Simulation summary

When CdZn2S2Se (I-4m2, #119) (uniaxial strain ε = +2% along [100]) is calculated with Stillinger-Weber (force field), the elastic strain energy is 2.702 meV atom⁻¹ and the uniaxial normal stress (compression negative) is 1.944 GPa.